Calculations on a (123)-oriented Ba₂CuOsO₆ surface [I4/m] with r²SCAN yield a specific surface energy of 0.68 J/m². With r²SCAN, we obtain for a (10-11)-oriented Ti₃NbAl₂C₂ surface [P3m1] a specific surface energy of 2.32 J/m².